r2SCAN meta-GGA gives Zn_Cu (next to 8 Al, 1 Cu and 5 Ir) in Ir2Ni3Cu3Al8 (space group P4mm) (1 in 6) an energy of substitution of 0.65 eV.

r2SCAN meta-GGA gives Va_Zr^0 (site 3 of 5) in Hf2Zr5C3N4 (space group Cm) (42-atom cell) an average outward displacement of the defect's nearest neighbors of 0.131 angstrom and a largest displacement magnitude among host-lattice atoms of 0.149 angstrom.

HSE06 hybrid DFT gives Zr5RuCo4(110) surface (space group P4/mmm) (9.0 Å film) (remark: doubtful) an electron work function of 4.00 eV.

r2SCAN meta-GGA predicts that Ti_Ge in A15 triniobium germanide (1 in 8) has an energy of substitution of 0.67 eV.

DFT (PBEsol) predicts that TaMo6(0001) surface (space group R-3m) (12.7 Å film) has an electron work function of 4.10 eV.

r2SCAN meta-GGA predicts that Pt2AuSn6(10-10) surface (space group P-31m) (11.5 Å film) has a surface energy of 0.92 J m-2.

HSE06 hybrid DFT predicts that HfPdSi(010) surface (space group P21/m) (3.9 Å film) (remark: doubtful: it includes the strain energy of another functional's geometry) has a surface energy of 2.15 J m-2.

PET-OMat-S (machine-learned potential) gives MgAg3ZnGa (space group P21/m) a formation energy of -0.09 eV/atom.